DFT (PBEsol) run on Zr4GaSiC2 (P-6m2) finished: electronic density of states near the Fermi level (within about 0.2 eV) = 0.344 states/eV per atom
DFT (PBEsol) run on C3Ta2Zr2 (C2/m), under 4.5 GPa finished: electronic density of states near the Fermi level (within about 0.2 eV) = 0.284 states/eV per atom
hybrid DFT (HSE06) run on Mo2CrN (P63/mmc) finished: electronic density of states near the Fermi level (within about 0.2 eV) = 0.329 states/eV per atom, degree of spin polarisation around EF = 56.79 %, maximum site-projected spin moment = 3.521 Bohr magnetons
DFT (r2SCAN) run on BiCa2HfO6 (R3), +2% strain applied along the [1-100] axis finished: electronic density of states near the Fermi level (within about 0.2 eV) = 0.367 states/eV per atom, E(ε) − E(0) = 2.899 meV atom⁻¹, uniaxial stress (tension positive) = 3.436 GPa
WC run on BaPbTa2Se6 (P4/mmm) (remark: doubtful) finished: electronic density of states near the Fermi level (within about 0.2 eV) = 0.390 states/eV per atom
DFT (r2SCAN) run on CSi3Sn6 (R3m) finished: electronic density of states near the Fermi level (within about 0.2 eV) = 0.123 states/eV per atom
DFT (PBEsol) run on Ti2Mn2Ir2GaAl (P-4m2), on the lattice of Ti2Mn2Co2GaAl finished: electronic density of states near the Fermi level (within about 0.2 eV) = 0.773 states/eV per atom, degree of spin polarisation around EF = -79.83 %, maximum site-projected spin moment = 0.923 Bohr magnetons, MAE per atom (> 0 for easy axis) = 0.002 meV atom⁻¹, K_MCA (> 0 for an easy axis) = 0.026 MJ/m³, orbital moment of the most magnetic element = 0.077 Bohr magnetons
DFT (LDA) run on FeB2 (Pmmn) finished: electronic density of states near the Fermi level (within about 0.2 eV) = 0.291 states/eV per atom
DFT (r2SCAN) run on MnPt3 (P6_3/mmc), constrained to the MnFe3 lattice finished: electronic density of states near the Fermi level (within about 0.2 eV) = 1.599 states/eV per atom, isotropic shear modulus μ (Hill approximation) = 120.7 GPa, modulus of elasticity (Hill average) = 330.8 GPa, C11 = 611.6 GPa, C12 = 324.2 GPa, C13 = 328.2 GPa
HSE12s run on IrNi2Ta (P4/mmm), constrained to the TaCoNi2 lattice finished: electronic density of states near the Fermi level (within about 0.2 eV) = 0.245 states/eV per atom, maximum site-projected spin moment = 0.029 Bohr magnetons
DFT (r2SCAN) run on PtRuTi4 (P4/mmm) finished: electronic density of states near the Fermi level (within about 0.2 eV) = 0.595 states/eV per atom
optPBE-vdW run on BaGaLiPd (R3m) finished: electronic density of states near the Fermi level (within about 0.2 eV) = 0.787 states/eV per atom, average Fermi velocity = 3.298 10⁵ m/s
hybrid DFT (HSE06) run on Au2Pd3Sr (P6/mmm) finished: electronic density of states near the Fermi level (within about 0.2 eV) = 0.307 states/eV per atom
WC run on Ca2RuO4 (I4/mmm) finished: electronic density of states near the Fermi level (within about 0.2 eV) = 0.457 states/eV per atom
DFT (PBEsol) run on Ga4PBi3 (R3m), on the lattice of Ga4AsBi3 finished: electronic density of states near the Fermi level (within about 0.2 eV) = 0.122 states/eV per atom
HSEsol run on α-AuTi, +1.6% strain applied along the [001] axis finished: electronic density of states near the Fermi level (within about 0.2 eV) = 0.384 states/eV per atom, average Fermi velocity = 5.879 10⁵ m/s
hybrid DFT (HSE06) run on Au5AgSb (P4/mmm), -4.5% biaxial strain in the (100) plane, other dimensions held finished: electronic density of states near the Fermi level (within about 0.2 eV) = 0.299 states/eV per atom
PBEsol+U+SOC run on SmAg2Ge2 (I4/mmm), -2% biaxial strain in the (001) plane finished: electronic density of states near the Fermi level (within about 0.2 eV) = 0.494 states/eV per atom, maximum site-projected spin moment = 5.628 Bohr magnetons, largest magnitude of the atomic orbital moment μL = 0.798 Bohr magnetons
DFT (LDA) run on O2Y (I4_1/amd) finished: electronic density of states near the Fermi level (within about 0.2 eV) = 2.111 states/eV per atom
TASK run on Co3RhTi4 (P4/mmm) finished: electronic density of states near the Fermi level (within about 0.2 eV) = 0.718 states/eV per atom, degree of spin polarisation around EF = 50.71 %, maximum site-projected spin moment = 1.524 Bohr magnetons
hybrid DFT (HSE06) run on Cu3Ga (Pm-3m) finished: electronic density of states near the Fermi level (within about 0.2 eV) = 0.239 states/eV per atom, average Fermi velocity = 13.12 10⁵ m/s, isotropic shear modulus μ (Hill approximation) = 36.68 GPa, modulus of elasticity (Hill average) = 100.2 GPa, C11 = 138.7 GPa, C12 = 117.2 GPa
TM run on CuMgO4Zn2 (I-42m) finished: electronic density of states near the Fermi level (within about 0.2 eV) = 0.629 states/eV per atom, degree of spin polarisation around EF = -99.32 %, maximum site-projected spin moment = 0.581 Bohr magnetons
MS1 run on Mo4AlRuN2 (P-6m2) finished: electronic density of states near the Fermi level (within about 0.2 eV) = 0.614 states/eV per atom
WC run on AlB2-type hafnium diboride, +3% strain applied along the [0001] axis finished: electronic density of states near the Fermi level (within about 0.2 eV) = 0.100 states/eV per atom